Simulation summary

CNTaTi [R3m, #160], (11-20)-oriented surface, 6.1 Å film by GGA-PBEsol => surface formation energy 3.3 J/m²
ZrTiGeSi3 [C2], (100) surface, 6.5 Å film by SevenNet-l3i5 (machine-learned potential) => surface formation energy 1.4 J/m²
monoclinic BLiO2, (010)-oriented surface, 4.4 Å film by r²SCAN => surface formation energy 1.1 J/m²
InGaAl2P4 [Cm], (010) surface, 7.9 Å film by PET-OMat-S (machine-learned potential) => surface formation energy 0.7 J/m²
B2NP [P3m1], (11-20) surface, 5.8 Å film by revPBE (remark: doubtful: it includes the strain energy of another functional's geometry) => surface formation energy -0.5 J/m²
wurtzite HgSe, (11-20)-oriented surface, 4.3 Å film by PET-OMAD-S (machine-learned potential) => surface formation energy 0.1 J/m²
Mo3MnAl2 [P4mm], (110) surface, 8.7 Å film by GGA-PBE (remark: doubtful: it includes the strain energy of another functional's geometry) => surface formation energy 2.1 J/m²
TiPdSi2 [P21/m], (010) surface, 3.5 Å film by GGA-PBE (remark: doubtful: it includes the strain energy of another functional's geometry) => surface formation energy 1.4 J/m²
dhcp Pd [P63/mmc, #194], (10-10)-oriented surface, 4.7 Å film by GGA-PBEsol => surface formation energy 1.7 J/m² [experiment: Pd (fcc, Fm-3m): mean surface energy = 2.1 J/m²]
NW [P63mc, #186], (10-10)-oriented surface, 7.5 Å film by DFT-LDA => surface formation energy 1.8 J/m²
ferroelectric LiTaO3 [R3c], (11-20) surface, 7.8 Å film by SevenNet-0 (machine-learned potential) => surface formation energy 1.2 J/m²
C3GePb4 [P3m1, #156], (11-20)-oriented surface, 3.9 Å film by GGA-PBE => surface formation energy 0.5 J/m²
Hf6C5 [C2/m], (110) surface, 9.4 Å film by PET-MAD-S 1.6 (machine-learned potential) => surface formation energy 2.8 J/m²
Ag2IBr [P4/nmm], (100) surface, 8.6 Å film by PBE+D3(BJ) (remark: doubtful: it includes the strain energy of another functional's geometry) => surface formation energy 0.3 J/m²
NbO2 [C2/m, #12], (001)-oriented surface, 18.9 Å film by PET-OMAD-S (machine-learned potential) => surface formation energy 0.9 J/m²
ordered W0.6Mo0.4 [I4/mmm, #139], (110)-oriented surface, 4.4 Å film by EAM (force field) => surface formation energy 2.4 J/m²
Ca3Au [Pnma], (100) surface, 3.9 Å film by GGA-PBEsol => surface formation energy 0.6 J/m²
BiK2SbTe4 [C2/m, #12], (010)-oriented surface, 6.7 Å film by SevenNet-l3i5 (machine-learned potential) => surface formation energy 0.3 J/m²
As2In4NP [Cm, #8], (010)-oriented surface, 6.2 Å film by PET-OMat-S (machine-learned potential) => surface formation energy 0.5 J/m²
CoTe2Zn [P-3m1, #164], (10-10)-oriented surface, 14.5 Å film by GGA-PBEsol => surface formation energy 0.4 J/m²
In3P2Sb [I-4m2, #119], (100)-oriented surface, 4.3 Å film by GGA-PBE (remark: doubtful: it includes the strain energy of another functional's geometry) => surface formation energy 0.4 J/m²
CaCd2P2 [P-3m1, #164], (11-20)-oriented surface, 8.5 Å film by GGA-PBE (remark: doubtful: it includes the strain energy of another functional's geometry) => surface formation energy 0.7 J/m²
GdPd2P2 [I4/mmm], (100) surface, 6.2 Å film by r²SCAN (remark: doubtful: it includes the strain energy of another functional's geometry) => surface formation energy 1.3 J/m²
zinc-blende GaN, (110)-oriented surface, 8.0 Å film by DFT-LDA (remark: doubtful: it includes the strain energy of another functional's geometry) => surface formation energy 2.2 J/m²